Compound	Symmetry	Case	Functional	Remark	A$_{iso}$(⁸⁹Y) [MHz]	Y-89 axial HFCC b (A∥ = a$_{iso}$ + 2b) [MHz]
hafnon (HfSiO$_4$)	-	(La$_\text{Hf}$ + Y$_\text{Hf}$) complex, charge 0, spin 1, about C1 symmetry, nucleus: Y with 8 O at 2.19 to 2.60 Å, part of the defect, 5.77 Å from the atom with the most spin	r²SCAN on HSE06 geometries	the defect's images may have set the spin's place; the isotropic part lacks core polarization	2.38	-0.98
cubic diamond (C)	-	Y$_\text{C}$, charge +2, spin 3/2, about C3v symmetry, nucleus: Y with 12 C at 2.00 to 2.61 Å, part of the defect, 2.0 Å from the atom with the most spin	DD-PBE0 on HSE06 geometries	hardly checked against measurements for such a metal; the ground state is unsure; the orbital term is left out, and may be large; the isotropic part lacks core polarization	-193	4.25
hexagonal La$_2$O$_3$	P$\bar{3}$m1, trigonal	(Ge$_\text{La}$ + Y$_\text{La}$) complex, charge 0, spin 1/2, about Cs symmetry, nucleus: Y with 7 O at 2.24 to 2.55 Å, part of the defect, 3.41 Å from the atom with the most spin	r²SCAN on HSE06 geometries	this charge is never the stable one; the isotropic part lacks core polarization	-2.12	-0.11
cubic Y2O3	Ia-3	Ca on Y's site next to N on O's site, charge +1, spin 1/2, on the Y site with 6 O at a mean 2.28 Å, about C1 symmetry, nucleus: Y with 6 O at 2.18 to 2.52 Å, 3.36 Å from the atom with the most spin	DFT-HSE06	the isotropic part lacks core polarization	-5.49	-0.88
anatase (TiO$_2$)	-	(Y$_\text{Ti}$ + Y$_\text{Ti}$) complex, charge -1, spin 1/2, about C1 symmetry, nucleus: Y with 6 O at 2.10 to 2.28 Å, part of the defect, 4.64 Å from the atom with the most spin	PBEsol on HSE06 geometries	the isotropic part lacks core polarization	0.29	-0.02
monoclinic ZrO2	P21/c	Si on Zr's site next to Y on Zr's site, charge 0, spin 1/2, about C1 symmetry, nucleus: Y with 7 O at 2.14 to 2.39 Å, part of the defect, 4.01 Å from the atom with the most spin	DFT-HSE06	a lower, rearranged state exists; the isotropic part lacks core polarization	0.18	-0.03